Computed values

barium titanium manganese oxide Ba2TiMnO6 (P4/mmm) | TPSS (remark: not the ground state; doubtful) | N(E) within ~0.2 eV of EF: 0.100 states/eV per atom | spin polarization near EF: 64.04 %